Calculated properties

Pd-Au-Sn compound Pd₄AuSn (space group C2/m, monoclinic), (110) face, 10.7 Å film
functional: r2SCAN+D3(BJ)+SOC
vacuum work function: 4.66 eV

La₂Mn₂O₃Se₂(100) surface (space group I4/mmm, tetragonal), 8.1 Å film
functional: WC
remark: not the ground state
vacuum work function: 3.12 eV

scandium rhodium silicide ScRhSi₃ (space group Cmmm, orthorhombic), (100) face, 7.8 Å film
functional: DFT (PBEsol)
vacuum work function: 4.64 eV

zirconium cobalt germanide ZrCo₄Ge₆ (space group I4̄2m, tetragonal), (001) face, 4.3 Å film
functional: DFT-LDA
vacuum work function: 4.98 eV

Sc3NiZn2 (space group P4/mmm), (110) surface, 9.1 Å film
functional: DFT-LDA
vacuum work function: 3.27 eV

Ba-Sr-Mg compound Ba₅Sr₄Mg (space group P4/mmm, tetragonal), (101) face, 12.9 Å film
functional: HSE06 hybrid DFT
vacuum work function: 2.39 eV

Ba-Pt-In compound BaPtIn₃ (space group P4/nmm, tetragonal), (100) face, 7.2 Å film
functional: r2SCAN+SOC
vacuum work function: 3.69 eV

ordered Rb₀.₅K₀.₅N₂(010) surface (space group C2/m, monoclinic), 6.7 Å film
functional: HSE06 hybrid DFT
vacuum work function: 1.13 eV

manganese(II) nitride (Mn₃N₂), (101)-oriented film, about 11 Å thick, with Fe for the outermost Mn
functional: HSE06 hybrid DFT
remark: doubtful
vacuum work function: 4.28 eV

uranium monosilicide (USi) (space group Pnma, orthorhombic), (010) face, 5.2 Å film
functional: PBEsol+SOC
vacuum work function: 3.82 eV

Ca2LaIr (space group Pnma), (100) surface, 11.3 Å film
functional: vdW-DF-cx
vacuum work function: 1.86 eV

Ag2Te3 (space group Immm), (010) surface, 13.0 Å film
functional: PBEsol+D3(BJ)
vacuum work function: 4.03 eV